the gas-phase ligand exchange BBr(CH3)2 + Al(CH3)3 → B(CH3)3 + Al(CH3)2Br | ωB97X-D3(BJ) | B-Br distance (reacting bond in the first reactant) 1.94 Å | B-Br Mayer bond order (reacting bond in the first reactant) 1.27 | Hirshfeld charge on the B in the first reactant 0.18 e | Al-C distance (reacting bond in the second reactant) 1.96 Å | Al-C Mayer bond order (reacting bond in the second reactant) 1.05 | Hirshfeld charge on the Al in the second reactant 0.59 e
gas-phase TiH$_{2}$Br$_{2}$···BH$_{3}$ adduct formed prior to ligand exchange to TiH$_{3}$Br and BH$_{2}$Br, spin-zero state | ωB97X-D3(BJ) | B-Br distance (bond that the reaction forms) 3.81 Å | B-Br Mayer bond order (bond that the reaction forms) 0.00
saddle point for the gas-phase BBr$_{3}$ + Al(CH$_{3}$)$_{2}$Cl → BBr$_{2}$Cl + Al(CH$_{3}$)$_{2}$Br ligand-exchange reaction, step 2 of 2 on the singlet surface | ωB97X-D3(BJ) | B-Br distance (bond that the reaction breaks) 2.78 Å | B-Br Mayer bond order (bond that the reaction breaks) 0.24 | Al-Cl distance (bond that the reaction breaks) 2.53 Å | Al-Cl Mayer bond order (bond that the reaction breaks) 0.34 | B-Cl distance (bond that the reaction forms) 1.81 Å | B-Cl Mayer bond order (bond that the reaction forms) 1.07
BBr$_{3}$ + AlI$_{3}$ → BBr$_{2}$I + AlBrI$_{2}$ (gas-phase ligand exchange) | ωB97X-D3(BJ) | B-Br distance (reacting bond in the first reactant) 1.89 Å | B-Br Mayer bond order (reacting bond in the first reactant) 1.38 | Hirshfeld charge on the B in the first reactant 0.09 e | Al-I distance (reacting bond in the second reactant) 2.43 Å | Al-I Mayer bond order (reacting bond in the second reactant) 1.29 | Hirshfeld charge on the Al in the second reactant 0.35 e